Simulation summary

Bi₂Mg₂La (No. 164) by r2SCAN+rVV10 → 6p orbital population per Bi atom (occupied states) 4.4, barycentre of the filled part of the Bi 6p band referenced to the Fermi energy -3.36 eV